Formula & Space group & System & Method & Remark & Result & expt. \\
\hline
Pt-Ag-Cu compound PtAgCu2 & I4/mmm, No. 139 & - & HSE03 & - & DOS near E_F (about ±0.2 eV) 0.201 states/eV per atom; average electron speed at the Fermi level 11.52 10⁵ m/s & - \\
theta-MnN & I4/mmm & Ni substituting for Mn, 1 in 16 & HSE06 hybrid DFT & - & substitutional energy 0.87 eV & - \\
PdSi7O16 & P1, No. 1 & pair in the far arrangement & HSE06 hybrid DFT & - & calculated maximum bandgap in the neighbourhood of the Fermi energy 2.173 eV; calculated energy separation between the highest filled and lowest empty states 1.966 eV; total spin moment per cell 4 Bohr magnetons; maximum site-projected spin moment 0.787 Bohr magnetons & - \\
Ta-V-W compound Ta2VW3 & P4/mmm, No. 123 & neutral O(i), supercell size: 24 atoms & HISS & - & DOS near E_F (about ±0.4 eV) 0.478 states/eV per atom & - \\
NbWTe4 & P-3m1 & neutral Te vacancy (site 4 of 4), 48-atom cell, from the pure elements & rev-vdW-DF2 & doubtful: it includes the strain energy of another functional's geometry & energy of formation 1.96 eV & - \\
cubic double perovskite strontium aluminum tantalate & - & Hg(Al), substituted fraction x = 1/4 & r2SCAN meta-GGA & doubtful: two programs disagree under PBEsol & substitutional energy 11.15 eV & - \\
Zr4VCN4 & P1, No. 1 & - & r2SCAN meta-GGA & - & a 3.208 Å; cell parameter along the b axis 3.208 Å; c-axis length 13.06 Å & - \\
Hg2CuTi-type CrFe2Ga & - & - & DFT (PBEsol) & doubtful & net spin moment 0.60 μ_B/atom & CrFe2Ga (L2_1, Fm-3m): saturation moment per atom = 0.65 μB \\
Ba-Hg compound BaHg2 & Imma, No. 74 & Ga(Hg), substituted fraction x = 1/16 & DFT (PBEsol) & - & substitutional energy 0.20 eV & - \\
LaCu2O4 (lanthanum copper oxide) & I4_1/a, No. 88 & neutral He(i), supercell size: 28 atoms & r2SCAN meta-GGA & - & maximum change in position of a host atom 0.170 Å & - \\
InAlSbAs & P3m1 & (11-20) surface, 13.0 Å film & HSE06 hybrid DFT & - & ionization potential (IP) 5.29 eV & - \\
V2Pt3S3Se7 & - & 2D form & GAM & doubtful & CBM depth below vacuum 4.86 eV & - \\
Ir-Pt-Pd compound IrPt4Pd3 & C2/m, No. 12 & neutral Pd(Ir), pure-element reservoirs, 32-atom supercell & mBEEF & doubtful: it includes the strain energy of another functional's geometry & energy of formation -0.50 eV & - \\
SrCdAsI & R-3m, No. 166 & 2D form, number of layers: 2 & r²SCAN+D3(BJ) & - & orientationally averaged effective hole mass (harmonic average) 0.256 mₑ & - \\
Ba2LaRuS3O3 & Fmm2, No. 42 & - & r²SCAN+D3(BJ)-ATM & doubtful: it includes the strain energy of another functional's geometry & energy relative to the composition-weighted average of Ba2LaRuO6 and Ba2LaRuS6 in their Fm-3m forms 66.59 meV atom⁻¹ & - \\
ZnIn3AsSe4 & P1, No. 1 & Hf(In) (site 2 of 3), substituted fraction x = 1/12 & DFT (PBEsol) & doubtful: the moment doesn't fit the electron count, so bands are partly filled on this k-mesh & total spin moment per cell 0.835 Bohr magnetons; maximum site-projected spin moment 0.223 Bohr magnetons & - \\